First-principles data

When a freestanding (100)-oriented Hf0.5Zr0.5O2 thin film 6 cation layers thick, cut from the ferroelectric orthorhombic Pca2_1 phase (polar axis c, Hf and Zr in alternate planes, 1×2 cell, bare, doped with 2 Y for Hf and 1 O vacancy per 51 Å² cell, dopants in the second cation layer at the face with the lower vacuum level before doping) is calculated with r2SCAN on r2SCAN+rVV10 geometries (remark: not checked against measurements; the doped film is only metastable), the solution energy (taking up bixbyite Y2O3 and giving off monoclinic HfO2) is 0.583 eV per Y and the change on doping in the vacuum-level step (face with the higher vacuum level before doping minus face with the lower vacuum level before doping) is 0.39 eV. When a free-standing (001) film of 6 cation layers cut from monoclinic (P21/c) HfO2 (2×1 cell, bare, doped with 2 Y for Hf and 1 O vacancy per 53 Å² cell, dopants in the outermost cation layer) is calculated with r2SCAN on r2SCAN+rVV10 geometries (remark: not checked against measurements), the solution energy (taking up bixbyite Y2O3 and giving off monoclinic HfO2) is -0.192 eV per Y and the change on doping in the vacuum-level step (face near the dopants minus far face) is -0.71 eV.